Task: estimate the r2SCAN+U result for double perovskite CoMnNd$_2$O$_6$(010) (O termination above O and Nd, from the bulk band edges) (remark: 4f levels left out).
Answer: valence band maximum below the vacuum level 5.95 eV

Task: estimate the HSE result for the (010) surface of BaZnF4 (space group Cmc21) (ending in F over F and Ba, from the bulk band edges).
Answer: valence band maximum below the vacuum level 8.98 eV